| Formula | Case | Theory | Remark | Binding energy (positive if bound) relative to 2 separate atoms of interstitial F 4.6 Å into the orthorhombic HfO2 (Fermi level at the VBM of orthorhombic HfO2) [eV] | Binding energy (positive if bound) relative to 2 separate atoms of interstitial F 4.6 Å into the orthorhombic HfO2 (Fermi level at mid-gap of orthorhombic HfO2) [eV] |
|---|---|---|---|---|---|
| an O vacancy with added 2 F near the interface of orthorhombic HfO2(100) on amorphous SiO2 | 0.7 Å into the orthorhombic HfO2 from interface 1 | hybrid DFT (HSE06) | one site in one model; a lower state of another sort isn't counted; includes a wider rearrangement of the stack; not checked against measurements | 7.44 | 3.98 |